Calculated properties

## Al7P5Sb2 (space group No. 8)
PBEsol results
calculated HOMO-LUMO gap: 0.030 eV

## BeAg2GeSe4 (space group No. 82), Cl-on-Se substitution (Cl_Se), 1/16 substitution
r2SCAN+D3(BJ)-ATM results
net magnetic moment of the simulation cell (spin only): 1 μB
largest on-site spin moment: 0.225 μB

## LiMnPO5 (space group P-1), neutral O vacancy (site 4 of 5), 32-atom cell
mBEEF results
net magnetic moment of the simulation cell (spin only): 0.000 μB
largest on-site spin moment: 3.587 μB

## keatite (SiO2) (space group No. 96), neutral Si monovacancy (V_Si) (site 2 of 2), 36-atom supercell, Si-rich conditions
PBEsol results
formation energy: 16.36 eV

## Co2B2O5 (space group No. 2), Cr-on-Co substitution (Cr_Co) (site 2 of 2), 1/8 substitution
HSE06 results
remark: doubtful: two programs disagree under PBEsol
largest on-site spin moment: 2.695 μB

## Ca2AlO4 (space group I4/mmm), Zn substituting for Al, 1 in 5
r2SCAN results
lattice parameter along the a axis: 3.653 angstrom
c: 12.18 angstrom
doped-site bond distance d_avg, averaged over the 6 nearest neighbours: 2.017 angstrom
volume change per atom: 1.563 %

## Cs2SnF6 (space group No. 225)
PBEsol results
formation enthalpy: -2.77 eV per atom

## LuAlH5F (space group No. 107)
r2SCAN results
volume: 13.5 Å³ per atom

## TiPdNiAl (space group No. 216), neutral Ti monovacancy (V_Ti), 32-site supercell, all Δμ = 0 relative to the elemental phases
HSE06 results
remark: doubtful: it includes the strain energy of another functional's geometry
formation energy: 1.39 eV

## CoNi2Cu5 (space group No. 160)
r2SCAN results
volume: 11.1 Å³ per atom

## YNi4As2 (space group No. 136)
LDA results
electronic density of states near the Fermi level (within about 0.4 eV): 0.764 states/eV per atom

## beta-ZrSi (space group Cmcm), In substituting for Si, 1 in 12
r2SCAN results
substitutional energy: 1.70 eV

## Ir2RhGa6 (space group No. 164), Si-on-Ga substitution (Si_Ga) (next to 4 Ir), 1/24 substitution
WC results
electronic density of states near the Fermi level (within about 0.4 eV): 0.425 states/eV per atom

## Ag4Cu3Pd3 (space group No. 65)
WC results
electronic density of states near the Fermi level (within about 0.4 eV): 0.330 states/eV per atom

## K5AuP2 (space group No. 194), Cs-on-K substitution (Cs_K) (next to 7 K and 4 P), 1/30 substitution
HSE06 results
lattice parameter along the a axis: 5.682 angstrom
c: 18.88 angstrom
doped-site bond distance d_avg, averaged over the 11 nearest neighbours: 3.740 angstrom
volume change per atom: 0.879 %

## YSc2N3 (space group P4/nmm), (100) surface, 6.5 Å film
r2SCAN results
IP: 3.28 eV